Computed values

baddeleyite (zirconium oxide), Sn_Zr center, charge -1, spin 1/2, about C1 symmetry, nucleus: Zr with 7 O at 2.07 to 2.27 Å, 3.52 Å from the atom with the most spin; r2SCAN on HSE06 geometries (remark: this charge is never the stable one; the isotropic part lacks core polarization; in a test radical the isotropic part was over 25% off the all-electron value); axial hyperfine parameter b of ⁹¹Zr (defined by A∥ = a + 2b) 0.39 MHz
ordered Hf0.5Zr0.5O2 [Pc], S_O center, polar orthorhombic phase, Hf and Zr in alternate (001) planes, charge +3, spin 1/2, on the O site with 2 Hf and 1 Zr at a mean 2.11 Å, about C1 symmetry, nucleus: Zr with 7 O at 1.97 to 2.37 Å, 4.38 Å from the atom with the most spin; hybrid DFT (HSE06) (remark: this charge is never the stable one; the isotropic part lacks core polarization); axial hyperfine parameter b of ⁹¹Zr (defined by A∥ = a + 2b) -4.75 MHz